Compound	Space group	System	Theory	Remark	Result
TiSi2O6	C2/c	substitutional Mn on the Ti site (MnTi)	HSE06 hybrid DFT	-	acceptor ionization energy (-1/0) 2.69 eV; (-1/0) acceptor level below the conduction band 2.53 eV; (-2/-1) double acceptor level above the valence band 4.37 eV; (-2/-1) double acceptor level below the conduction band 0.84 eV
hexagonal BaAl2O4	P6_3	O vacancy defect (VO), site 6c at 0.18 0.68 0.74	DD-RSH-CAM	further charges may be stable	(0/+2) transition level above the valence band 4.73 eV; (0/+2) transition level below the conduction band 3.31 eV
Rb2In2(Te4O10)(TeO3)2	P-1	H interstitial (H_i)	HSE06 hybrid DFT	-	(-1/+1) transition level above the valence band 3.30 eV; (-1/+1) transition level below the conduction band 1.00 eV
Cd2SnSiP4	I-4	Cd vacancy defect (VCd), site 2c at 0 0.5 0.25	DD-RSH-CAM	-	(-2/-1) double acceptor level above the valence band 0.73 eV; (-2/-1) double acceptor level below the conduction band 1.25 eV
α-quartz SiO2	P3_221	C–Hf defect pair (CO–HfSi)	PBE0	C_O–Hf_Si(-1) has rearranged away from the named sites	acceptor ionization energy (-1/0) 4.46 eV
InN	F-43m	interstitial H	r2SCAN with HSE06 band edges	-	(0/+1) donor level above the valence band 0.46 eV; donor ionization energy (0/+1) 0.01 eV
AgAuO2	P2_1/c	O vacancy defect (VO)	HSE06 hybrid DFT	-	acceptor ionization energy (-1/0) 1.32 eV; (-1/0) acceptor level below the conduction band 0.49 eV; (-2/-1) double acceptor level above the valence band 1.77 eV; (-2/-1) double acceptor level below the conduction band 0.05 eV
NASICON-type RbSn2(PO4)3	-	substitutional N on the O site (NO), site 18f at 0.09 0.86 0.7	r2SCAN with HSE06 band edges	-	(0/+1) donor level above the valence band 1.39 eV; donor ionization energy (0/+1) 4.31 eV; acceptor ionization energy (-1/0) 3.16 eV; (-1/0) acceptor level below the conduction band 2.54 eV